orthorhombic Ti₂CoPd₃Ge₃ (space group Amm2) by SOGGA → density of states within about 0.2 eV of the Fermi energy 0.826 states/eV per atom, spin polarization around the Fermi energy 8.63 %, largest local spin magnetic moment μ_spin 1.050 Bohr magnetons
hexagonal Zr₅Ta (space group P6̄2m) by LDA (VWN) → density of states within about 0.2 eV of the Fermi energy 1.420 states/eV per atom
cubic CrHf₂Pd (space group Fm3̄m) by vdW-DF-C09 → density of states within about 0.2 eV of the Fermi energy 0.750 states/eV per atom
hexagonal Y₂HfCu₆ (space group P6/mmm) by HSE06 → density of states within about 0.2 eV of the Fermi energy 0.586 states/eV per atom
rhombohedral Ga₃AlNSb₃ (space group R3m) by r²SCAN → density of states within about 0.2 eV of the Fermi energy 0.135 states/eV per atom
monoclinic Pd₅Ag (space group C2/m), (001)-plane biaxial strain: +2%, cell clamped out of plane by r²SCAN+D3(BJ)-ATM → density of states within about 0.2 eV of the Fermi energy 1.659 states/eV per atom, strain energy E_s 13.98 meV atom⁻¹, mean in-plane stress σ_∥ (positive = tensile) 6.921 GPa
tetragonal La₂YO₂ (space group I4/mmm), uniaxial [100] strain of +3.6%, laterally clamped by r²SCAN → density of states within about 0.2 eV of the Fermi energy 1.039 states/eV per atom, strain energy E_s 9.868 meV atom⁻¹, longitudinal stress in uniaxial tension (+) or compression (−) 2.934 GPa
AsSbSTe2 (space group Imm2) by PBEsol → density of states within about 0.2 eV of the Fermi energy 0.594 states/eV per atom
monoclinic Ti₂V₂C₃ (space group C2/m) by r²SCAN → density of states within about 0.2 eV of the Fermi energy 0.390 states/eV per atom
monoclinic Y₄SnTe₄ (space group C2/m) by OFR2 → density of states within about 0.2 eV of the Fermi energy 0.081 states/eV per atom
cubic cesium hexafluoroiridate(IV) (Cs₂IrF₆) (space group Fm3̄m) by LDA → density of states within about 0.2 eV of the Fermi energy 0.939 states/eV per atom, spin polarization around the Fermi energy -92.08 %, largest local spin magnetic moment μ_spin 0.593 Bohr magnetons
C15 ZrCo₂ (space group Fd3̄m) by PBEsol → density of states within about 0.2 eV of the Fermi energy 1.238 states/eV per atom, arithmetic mean of the Voigt and Reuss shear moduli 96.99 GPa, modulus of elasticity (Hill average) 251.6 GPa, C11 310.3 GPa, C12 154.8 GPa, C44 112.5 GPa [experiment: C11 233 GPa]
β′-TaRu by r²SCAN → density of states within about 0.2 eV of the Fermi energy 0.926 states/eV per atom, average v_F 5.090 10⁵ m/s
trigonal Co₂Pt₇ (space group P3̄1m) by r²SCAN+rVV10 → density of states within about 0.2 eV of the Fermi energy 0.806 states/eV per atom, spin polarization around the Fermi energy -20.86 %, largest local spin magnetic moment μ_spin 2.239 Bohr magnetons
monoclinic Co₂Pt₃ (space group C2/m) by r²SCAN → density of states within about 0.2 eV of the Fermi energy 0.793 states/eV per atom, spin polarization around the Fermi energy -57.93 %, largest local spin magnetic moment μ_spin 2.085 Bohr magnetons
orthorhombic Rh₂GaAs (space group Pmc2₁) by HSE06 → density of states within about 0.2 eV of the Fermi energy 0.297 states/eV per atom
tetragonal AuBi (space group P4/mmm) by PBEsol+SOC → density of states within about 0.2 eV of the Fermi energy 0.356 states/eV per atom, average v_F 10.69 10⁵ m/s
rhombohedral Sc₃N (space group R3̄c), (101̄0)-plane biaxial strain: -1% by PBEsol → density of states within about 0.2 eV of the Fermi energy 1.287 states/eV per atom, strain energy E_s 2.097 meV atom⁻¹, mean in-plane stress σ_∥ (positive = tensile) -1.904 GPa
tetragonal TiTa₇ (space group P4/mmm) by r²SCAN → density of states within about 0.2 eV of the Fermi energy 1.445 states/eV per atom
Mn7Ni (space group I4/mmm) by PBEsol (remark: not the ground state; doubtful) → density of states within about 0.2 eV of the Fermi energy 1.371 states/eV per atom
tetragonal WMn₂Ge (space group P4/mmm), (001)-plane biaxial strain: +2.25% by r²SCAN → density of states within about 0.2 eV of the Fermi energy 0.329 states/eV per atom, average v_F 3.931 10⁵ m/s, strain energy E_s 18.26 meV atom⁻¹, mean in-plane stress σ_∥ (positive = tensile) 10.18 GPa
tetragonal vanadium monoxide (VO) (space group P4/nmm) by r²SCAN → density of states within about 0.2 eV of the Fermi energy 0.674 states/eV per atom, average v_F 3.796 10⁵ m/s
tetragonal CaPtPdGe₂ (space group I4̄m2) by SCAN+rVV10 → density of states within about 0.2 eV of the Fermi energy 0.485 states/eV per atom
Li7Ag2 (space group P-31m) by PBEsol → density of states within about 0.2 eV of the Fermi energy 0.354 states/eV per atom